Relaxed structures from a DFT study of Hf on Al's site next to a vacancy of O in Al2O3 (R-3c)

They can include metastable forms, forms that only their symmetry keeps from distorting, and reference structures, such as a clean host or a free molecule. Many lattices were held, and may come from another functional. Learned potentials proposed many of the starting structures, and made any amorphous part.

A supercell with the defect (75 Al, 1 Hf and 113 O atoms, charge -3), relaxed in r2SCAN:
189
Lattice="4.7596 10.9917 -4.3321 7.1393 -9.6178 -4.3321 -11.8989 -1.374 -4.3321" pbc="T T T"
Al 0.004 0.001 -11.073
Al 0.005 -2.744 -10.59
Al -2.381 1.376 -10.597
Al 2.376 1.382 -10.555
O 1.491 2.88 -9.953
O 4.04 1.088 -9.88
O -3.114 -5.376 -9.761
O -0.918 -4.109 -9.762
O -0.734 -1.267 -9.752
O 4.034 -1.345 -9.753
O 6.245 -0.063 -9.796
O 1.447 -0.018 -9.751
O -0.748 1.252 -9.759
O -3.121 2.858 -9.754
O -0.954 4.136 -9.759
O -3.103 -2.86 -9.744
O 1.65 -2.87 -9.747
O -3.292 -0.001 -9.743
O -3.117 5.386 -9.746
Al -4.754 -5.496 -8.911
Al -0.017 -5.496 -8.918
Al -2.374 -1.37 -8.902
Al 2.395 -1.401 -8.885
Al 7.143 -1.38 -8.901
Al -4.774 2.743 -8.913
Al -0.007 2.76 -8.94
Al -2.383 6.86 -8.903
Hf 4.472 2.785 -8.617
Al -4.745 -8.241 -8.421
Al -2.387 -4.105 -8.436
Al 2.38 -4.144 -8.42
Al -4.764 -0.005 -8.41
Al 0.011 0.008 -8.421
Al 4.754 -0.033 -8.427
Al 9.526 -0.003 -8.423
Al -2.39 4.116 -8.427
Al -4.763 8.23 -8.43
Al 2.353 4.196 -8.311
O -3.848 -9.652 -7.622
O -1.654 -8.361 -7.596
O -6.391 -8.349 -7.577
O -4.039 -6.716 -7.62
O 0.744 -6.742 -7.619
O -6.219 -5.49 -7.581
O -1.477 -5.462 -7.647
O 3.311 -5.517 -7.592
O -4.033 -4.213 -7.585
O 0.721 -4.218 -7.597
O 5.488 -4.241 -7.581
O -6.402 -2.665 -7.561
O 3.101 -2.699 -7.576
O -1.649 -2.626 -7.584
O 7.876 -2.65 -7.584
O -3.826 -1.373 -7.569
O 0.902 -1.375 -7.585
O 5.697 -1.419 -7.585
O 10.446 -1.372 -7.58
O 3.113 -0.24 -7.588
O -1.649 -0.107 -7.585
O 7.912 -0.147 -7.559
O 5.674 1.287 -7.617
O -4.024 1.483 -7.578
O 0.697 1.512 -7.612
O 10.257 1.48 -7.586
O -6.215 2.741 -7.562
O -1.481 2.747 -7.595
O 8.1 2.747 -7.575
O -4.032 4.004 -7.575
O 0.64 4.052 -7.593
O -6.411 5.612 -7.566
O -1.669 5.605 -7.578
O 3.098 5.751 -7.564
O -3.849 6.85 -7.585
O 0.898 6.899 -7.564
O -6.412 8.124 -7.58
O -1.658 8.111 -7.597
O -4.041 9.696 -7.623
O -6.362 -0.136 -7.5
O 5.67 4.171 -7.519
Al 2.593 1.727 -7.34
Al -2.385 9.584 -6.767
Al -7.14 -6.864 -6.744
Al 2.379 -6.888 -6.74
Al -2.392 -6.845 -6.737
Al 4.739 -2.754 -6.74
Al -4.756 -2.744 -6.728
Al 0.009 -2.726 -6.73
Al 9.52 -2.745 -6.739
Al -7.151 1.356 -6.732
Al -2.37 1.383 -6.745
Al 7.166 1.358 -6.73
Al -4.762 5.486 -6.735
Al -0.017 5.511 -6.727
Al 4.75 5.468 -6.73
Al -4.767 -5.488 -6.259
Al 0.016 -5.452 -6.298
Al 4.77 -5.496 -6.263
Al -2.376 -1.365 -6.259
Al 7.136 -1.383 -6.258
Al -9.517 2.743 -6.261
Al -4.764 2.737 -6.259
Al 0.05 2.731 -6.264
Al -2.387 6.843 -6.258
Al 2.385 6.899 -6.254
Al 7.131 6.862 -6.266
Al 2.354 -9.612 -6.227
Al -7.153 -1.379 -6.233
Al 2.374 -1.288 -6.233
Al 4.633 2.676 -6.066
O -0.983 -6.706 -5.581
O 1.673 -5.57 -5.46
O 4.037 -9.732 -5.414
O 1.748 -8.099 -5.447
O 6.411 -8.132 -5.419
O 3.885 -6.853 -5.412
O -3.157 -5.562 -5.392
O 6.416 -5.606 -5.422
O -5.495 -4.01 -5.415
O -0.728 -3.971 -5.428
O 4.039 -4.017 -5.415
O -8.059 -2.768 -5.403
O 6.224 -2.76 -5.415
O -3.305 -2.735 -5.417
O 1.459 -2.733 -5.414
O -10.254 -1.495 -5.416
O -5.488 -1.495 -5.398
O -0.74 -1.469 -5.413
O 4.044 -1.508 -5.399
O -7.867 0.11 -5.401
O -3.107 0.113 -5.422
O 6.448 0.07 -5.358
O -10.441 1.374 -5.409
O -5.678 1.375 -5.407
O -0.922 1.378 -5.421
O -7.87 2.635 -5.42
O -3.108 2.635 -5.421
O 6.405 2.614 -5.384
O 1.661 2.672 -5.407
O -5.493 4.231 -5.42
O -0.729 4.225 -5.409
O -3.302 5.467 -5.423
O 1.46 5.509 -5.413
O 6.232 5.532 -5.363
O -0.732 6.742 -5.414
O 4.031 6.787 -5.401
O 1.657 8.361 -5.407
O 6.411 8.352 -5.408
O 3.838 9.629 -5.405
O 1.621 0.049 -5.317
O 4.049 4.293 -5.319
O 3.926 1.314 -5.176
Al 4.768 -8.244 -4.573
Al -2.379 -4.094 -4.576
Al 2.374 -4.115 -4.58
Al -9.519 -0.014 -4.558
Al -4.756 0.006 -4.559
Al 0.006 0.005 -4.564
Al -2.373 4.11 -4.574
Al 2.375 4.121 -4.564
Al 4.76 8.251 -4.573
Al 4.793 -0.054 -4.512
Al 2.386 1.337 -4.2
Al 2.405 -6.874 -4.124
Al 4.754 -2.763 -4.095
Al -4.765 -2.739 -4.086
Al 0 -2.738 -4.085
Al -7.141 1.375 -4.075
Al -2.372 1.376 -4.102
Al -0.001 5.489 -4.091
Al 4.76 5.509 -4.071
O 3.142 -5.361 -3.267
O -1.66 -2.799 -3.256
O -4.025 -1.256 -3.255
O -6.202 -0.006 -3.265
O -4.009 1.264 -3.272
O -1.639 2.857 -3.257
O 0.921 -4.105 -3.239
O 3.107 -2.858 -3.247
O 0.707 -1.278 -3.21
O -1.459 0.015 -3.247
O 3.309 -0.032 -3.19
O 0.73 1.265 -3.243
O 3.096 2.863 -3.229
O 0.916 4.131 -3.238
O 3.105 5.4 -3.226
Al 2.373 -1.376 -2.404
Al -2.387 -1.348 -2.405
Al 0.012 2.74 -2.411
Al 0.009 0.004 -1.929
